Simulation summary

r2SCAN+rVV10 gives monoclinic AuMnTe4 (C2/m) a sizes of spin moments (with spin-orbit coupling, Mn) of 3.90 μB and a net spin moment (with spin-orbit coupling) of 3.64 μB per formula unit.
r2SCAN+U predicts that monoclinic PuKBr5 (C2/c) has a nearest neighbours (Pu–Br) of 2.70 Å and a nearest neighbours (K–Br) of 3.32 Å.
DFT-r2SCAN predicts that V6Fe5Co (Immm) has a bulk modulus of 129 GPa.
r2SCAN+rVV10 gives trigonal ordered Mg0.5Hg0.5Te (P3m1) a nearest neighbours (Mg–Te) of 2.78 Å and a nearest neighbours (Hg–Te) of 2.83 Å.
DFT-r2SCAN gives TiNbN2 (P4/mmm) a permittivity at 633 nm (ε1) of -18 and a permittivity at 633 nm (ε2) of 3.6.
DFT-HSE06 gives Ca5Ge3O (I4/mcm) a calculated band gap of 0.12 eV.
r2SCAN+rVV10 predicts that orthorhombic ScCuBaTe2S (Cmcm) has a distance to the next valence band of 0.10 eV.
DFT-r2SCAN gives hexagonal RhCo3Sc2 (P63/mmc) an interband ε2 (0.5 eV) of 87, an interband ε2 (0.75 eV) of 54, an interband ε2 (1 eV) of 37, an interband ε2 (1.25 eV) of 36, an interband ε2 (1.5 eV) of 29 and an interband ε2 (2 eV) of 24.
r2SCAN+rVV10 shifted to the HSE06 gap gives C8H8FNO (Cc) an onset of direct absorption at 1 per μm of 4.54 eV, a calculated onset above band gap of 0.52 eV, an onset of direct absorption at 10 per μm of 4.58 eV, a direct absorption at 589 nm of 0.00 per μm and an efficiency of an ideal solar cell 0.5 μm thick by direct absorption of 0.0 %.
DFT-r2SCAN predicts that monoclinic Ga4Zn2Ca (C2/m) has a states at the Fermi level per eV per atom of its element (Ca 3d) of 0.14, a states at the Fermi level per eV per atom of its element (Zn 3d) of 0.007, a states at the Fermi level per eV per atom of its element (Ga 4s) of 0.030 and a states at the Fermi level per eV per atom of its element (Ga 4p) of 0.19.
r2SCAN+U predicts that rhombohedral MnSO3 (R-3) has an electron density of states mass of 12 m_e, an effective density of conduction states at 300 K of 1.1e+21 per cm³, a distance to the next conduction band of its spin of 0.00 eV, a hole mass of 4.8 m_e, a hole density of states mass of 8.7 m_e and an effective density of valence states at 300 K of 6.5e+20 per cm³.
DFT-r2SCAN gives rhombohedral Cd2Li2SbP (R3m) an electron mass (in the ab plane) of 0.075 m_e and an electron mass (along c) of 0.11 m_e.
DFT-r2SCAN predicts that monoclinic InLi3H6 (P21/c) has an electron density of states mass of 1.3 m_e, an effective density of conduction states at 300 K of 3.7e+19 per cm³, a distance to the next conduction band of 0.21 eV, a hole mass of 2.1 m_e, a hole density of states mass of 4.5 m_e and an effective density of valence states at 300 K of 2.4e+20 per cm³.
DFT-r2SCAN predicts that tetragonal SnScLa2O (P4/mmm) has an electrons per atom (filled shells, Sn 5s) of 1.3, a band centre from the Fermi level (filled shells, Sn 5s) of -7.36 eV, an electrons per atom (filled shells, Sn 5p) of 2.8, a band centre from the Fermi level (filled shells, Sn 5p) of -2.17 eV, an electrons per atom (filled shells, O 2p) of 4.8 and a band centre from the Fermi level (filled shells, O 2p) of -5.83 eV.
r2SCAN+rVV10 predicts that triclinic C2H7N9O3 (P-1) has an electrons per atom (filled shells, N 2p) of 3.1 and a band centre from the valence band top (filled shells, N 2p) of -5.25 eV.
DFT-r2SCAN gives cubic Ir4CaSb12 (Im-3) an elastic constant (C11) of 204 GPa, an elastic constant (C12) of 50.3 GPa and an elastic constant (C44) of 46.3 GPa.